Q: What does r2SCAN+rVV10 give for XeF2 adsorbed on hydroxylated anatase TiO2(001), with 4.7 terminal OH per nm² (coverage 0.78 per nm², reacted: split into Xe (unbound) and 2 × F (on Ti), 2 Xe-F bonds opened) (remark: not checked against measurements; the real surface's reconstruction is left out; other products may be lower)?
A: The reactive adsorption energy from the gas (negative if exothermic) is -2.02 eV.

Q: What does optB88-vdW//rev-vdW-DF2 give for the reaction CH3CH(CH3)CH3* → CH3C(CH3)CH3* + H* on Ru/Si-terminated CsCl-type RuSi(110) (remark: not checked against measurements)?
A: The reaction energy for separately adsorbed reactants and products is 0.61 eV.

Task: estimate the ωB97M-V/SMD//B3LYP-D4 result for the second transition state in the aqueous cleavage of the Si-C bond of Si(OH)3-C≡CH (a cluster model of a low-k film, as made or after a plasma) by acid hydrolysis with H3O⁺ (3 further explicit waters, etchant at 1 mol/L, associative path; at this point: Si-C breaks and 3 H transfers).
Answer: WBI(Si–C_leaving) 0.37, IAO net charge q(Si) of the central atom 1.85 e and q_IAO(leaving C) -0.50 e

Q: What does r2SCAN+rVV10 give for a single Cu atom adsorbed on monolayer WSe2 (adsorbed without reacting with the surface) (remark: this method missed its lab check)?
A: The adatom adsorption energy vs. free atom, sign chosen so that positive means bound is 1.32 eV.

Q: What does optB88-vdW//r2SCAN+rVV10 give for the reaction [C4H7O]* + Hf(MeCp)2Me(OMe) → Me* + [C4H7O]Hf(MeCp)2(OMe)* (Hf(MeCp)2Me(OMe) = methoxo(methyl)bis(methylcyclopentadienyl)hafnium) at a full inhibitor layer of butanal (bound by butanal → C4H7O* + ½ H2; 4.0 per nm²), less one molecule per cell, on bare W(110) (1.48 nm² cell) (remark: not checked against measurements)?
A: The ΔEr for forming the adsorbed products from the non-interacting reactants is -1.04 eV.

Q: What does rev-vdW-DF2//r2SCAN+rVV10 give for the reaction Hf(NEtMe)4 → Hf(NEtMe)3* + NEtMe* (Hf(NEtMe)4 = tetrakis(ethylmethylamido)hafnium) at a full inhibitor layer of ethanol (bound by EtOH → C2H5O* + ½ H2; 5.7 per nm²), less one molecule per cell, on pristine Ru(0001) (1.57 nm² supercell) (remark: not checked against measurements; from a constrained structure, not a true saddle; the inhibitors move aside, over an unknown barrier)?
A: The transition-state energy relative to the separated reactants is 0.62 eV, the reaction barrier from the adsorbed state is 1.27 eV and the ΔE‡ shift of the TS level by the inhibitor (inhibited − uninhibited, best site on each) is 2.94 eV.

Q: What does harmonic transition-state theory on optB88-vdW//rev-vdW-DF2 give for the reaction CoCp2* → Co(cyclo[CCHCHCHCH])(Cp)* + H* on Al/Co-terminated CoAl(110) (remark: the same calculation in rev-vdW-DF2 missed its lab check on barriers)?
A: The log10 of the reverse rate constant in s⁻¹ at 300 °C, per site at unit coverages is -3.4 and the log10 of the reactive sticking coefficient at 300 °C is 0.0.

Q: What does LAK ΔSCF on r2SCAN geometries give for a Zn atom (neighbours O at 1.91, 1.96, 1.96 and 2.15 Å; nearest metal Zn at 2.87 Å; 2.56 Å from the defect) at interstitial H (charge +1; as a hydroxyl; nearest metals Zn at 2.5 Å, Zn at 2.5 Å, Zn at 2.6 Å, Zn at 2.7 Å and Ga at 3.2 Å) in amorphous indium gallium zinc oxide with an atomic ratio of In:Ga:Zn = 1:1:4 (remark: not checked against measurements; a learned potential made the glass; without the cell's charged background, about 0.2 eV higher per unit of positive charge)?
A: The Zn 2p binding energy relative to the average for zinc in the defect-free film is 0.35 eV.